Calculated properties

VHf₂N₃ in P-3m1, no. 164, (11-20) biaxial strain, ε = -2.4% by PBEsol => volume 10 Å^3/atom